- gaseous ZnI2, name: zinc diiodide: ωB97M-V//ωB97X-D3(BJ) I 5p component of the MO emptied upon vertical ionization 98 %, RMS radius of the orbital vacated by vertical ionization 2.0 angstrom
- gaseous GeHI2, name: diiodogermyl radical: ωB97M-V//ωB97X-D3(BJ) I 5p component of the MO emptied upon vertical ionization 40 %, Ge 4p component of the MO emptied upon vertical ionization 37 %, Ge 4s component of the MO emptied upon vertical ionization 14 %, H 1s component of the MO emptied upon vertical ionization 6 %, RMS radius of the orbital vacated by vertical ionization 2.2 angstrom
- gaseous RhOI2, name: diiodooxorhodium: ωB97M-V//ωB97X-D3(BJ) I 5p component of the MO emptied upon vertical ionization 82 %, Rh 4d component of the MO emptied upon vertical ionization 18 %, RMS radius of the orbital vacated by vertical ionization 2.4 angstrom
- gaseous CHI3, name: triiodomethane: ωB97M-V//ωB97X-D3(BJ) I 5p component of the MO emptied upon vertical ionization 100 %, RMS radius of the orbital vacated by vertical ionization 2.5 angstrom
- gaseous RuO2I2, name: diiododioxoruthenium: ωB97M-V//ωB97X-D3(BJ) I 5p component of the MO emptied upon vertical ionization 88 %, Ru 4d component of the MO emptied upon vertical ionization 7 %, O 2p component of the MO emptied upon vertical ionization 4 %, RMS radius of the orbital vacated by vertical ionization 1.9 angstrom
- gaseous ICN, name: cyanogen iodide: ωB97M-V//ωB97X-D3(BJ) I 5p component of the MO emptied upon vertical ionization 79 %, N 2p component of the MO emptied upon vertical ionization 17 %, RMS radius of the orbital vacated by vertical ionization 1.8 angstrom
- gaseous MoO2ClI, name: chloroiododioxomolybdenum: ωB97M-V//ωB97X-D3(BJ) I 5p component of the MO emptied upon vertical ionization 92 %, O 2p component of the MO emptied upon vertical ionization 6 %, RMS radius of the orbital vacated by vertical ionization 1.6 angstrom
- gaseous RuI(CO)3, name: tricarbonyliodoruthenium: ωB97M-V//ωB97X-D3(BJ) I 5p component of the MO emptied upon vertical ionization 75 %, Ru 4d component of the MO emptied upon vertical ionization 16 %, C 2p component of the MO emptied upon vertical ionization 5 %, RMS radius of the orbital vacated by vertical ionization 2.1 angstrom
- gaseous ZrCl3I, name: trichloroiodozirconium: ωB97M-V//ωB97X-D3(BJ) I 5p component of the MO emptied upon vertical ionization 87 %, Cl 3p component of the MO emptied upon vertical ionization 7 %, Zr 4d component of the MO emptied upon vertical ionization 5 %, RMS radius of the orbital vacated by vertical ionization 1.8 angstrom
- gaseous PtI4, name: platinum tetraiodide: ωB97M-V//ωB97X-D3(BJ) I 5p component of the MO emptied upon vertical ionization 90 %, Pt 5d component of the MO emptied upon vertical ionization 10 %, RMS radius of the orbital vacated by vertical ionization 2.8 angstrom
- gaseous ZnBrI, name: bromoiodozinc: ωB97M-V//ωB97X-D3(BJ) I 5p component of the MO emptied upon vertical ionization 96 %, RMS radius of the orbital vacated by vertical ionization 1.7 angstrom
- gaseous SiFBrI2, name: bromofluorodiiodosilane: ωB97M-V//ωB97X-D3(BJ) I 5p component of the MO emptied upon vertical ionization 97 %, RMS radius of the orbital vacated by vertical ionization 2.5 angstrom
- gaseous RhI, name: rhodium monoiodide: ωB97M-V//ωB97X-D3(BJ) I 5p component of the MO emptied upon vertical ionization 83 %, Rh 4d component of the MO emptied upon vertical ionization 16 %, RMS radius of the orbital vacated by vertical ionization 1.8 angstrom
- gaseous SiClBr2I, name: dibromochloroiodosilane: ωB97M-V//ωB97X-D3(BJ) I 5p component of the MO emptied upon vertical ionization 83 %, Br 4p component of the MO emptied upon vertical ionization 16 %, RMS radius of the orbital vacated by vertical ionization 2.0 angstrom
- gaseous CoOI2, name: diiodooxocobalt: ωB97M-V//ωB97X-D3(BJ) (remark: a ground state's spin is unsure) I 5p component of the MO emptied upon vertical ionization 90 %, Co 3d component of the MO emptied upon vertical ionization 6 %, RMS radius of the orbital vacated by vertical ionization 2.3 angstrom
- gaseous SiClI3, name: chlorotriiodosilane: ωB97M-V//ωB97X-D3(BJ) I 5p component of the MO emptied upon vertical ionization 100 %, RMS radius of the orbital vacated by vertical ionization 2.7 angstrom
- gaseous RuOI, name: iodooxoruthenium: ωB97M-V//ωB97X-D3(BJ) (remark: a ground state's spin is unsure; spin-contaminated; lacks the spin-orbit correction) I 5p component of the MO emptied upon vertical ionization 74 %, Ru 4d component of the MO emptied upon vertical ionization 20 %, O 2p component of the MO emptied upon vertical ionization 6 %, RMS radius of the orbital vacated by vertical ionization 1.8 angstrom
- gaseous RuI2(CO)2, name: dicarbonyldiiodoruthenium: ωB97M-V//ωB97X-D3(BJ) I 5p component of the MO emptied upon vertical ionization 76 %, Ru 4d component of the MO emptied upon vertical ionization 22 %, RMS radius of the orbital vacated by vertical ionization 2.6 angstrom
- gaseous InH2I, name: dihydridoiodoindium: ωB97M-V//ωB97X-D3(BJ) I 5p component of the MO emptied upon vertical ionization 91 %, H 1s component of the MO emptied upon vertical ionization 8 %, RMS radius of the orbital vacated by vertical ionization 1.7 angstrom
- gaseous GeMeI, name: iodo(methyl)germanium: ωB97M-V//ωB97X-D3(BJ) I 5p component of the MO emptied upon vertical ionization 39 %, Ge 4p component of the MO emptied upon vertical ionization 25 %, Ge 4s component of the MO emptied upon vertical ionization 15 %, C 2p component of the MO emptied upon vertical ionization 14 %, RMS radius of the orbital vacated by vertical ionization 2.1 angstrom
- gaseous SiF3I, name: trifluoroiodosilane: ωB97M-V//ωB97X-D3(BJ) I 5p component of the MO emptied upon vertical ionization 94 %, RMS radius of the orbital vacated by vertical ionization 1.5 angstrom
- gaseous SO2I2, name: diiododioxosulfur: ωB97M-V//ωB97X-D3(BJ) I 5p component of the MO emptied upon vertical ionization 99 %, RMS radius of the orbital vacated by vertical ionization 2.4 angstrom
- gaseous GeFI, name: fluoroiodogermylene: ωB97M-V//ωB97X-D3(BJ) I 5p component of the MO emptied upon vertical ionization 82 %, Ge 4s component of the MO emptied upon vertical ionization 7 %, Ge 4p component of the MO emptied upon vertical ionization 7 %, RMS radius of the orbital vacated by vertical ionization 1.8 angstrom
- gaseous SnBrI, name: bromoiodotin: ωB97M-V//ωB97X-D3(BJ) I 5p component of the MO emptied upon vertical ionization 44 %, Br 4p component of the MO emptied upon vertical ionization 19 %, Sn 5s component of the MO emptied upon vertical ionization 18 %, Sn 5p component of the MO emptied upon vertical ionization 16 %, RMS radius of the orbital vacated by vertical ionization 2.4 angstrom